| formula | space group | system | theory | bond length N-O (at the defect) [Å] | net spin moment [μB] |
|---|---|---|---|---|---|
| HfZrO4 | Pc | N on O's site, polar orthorhombic phase, Hf and Zr in alternate (001) planes, charge +2, at a 3-fold site of O, C1 symmetry | r2SCAN | 1.400 | 1 |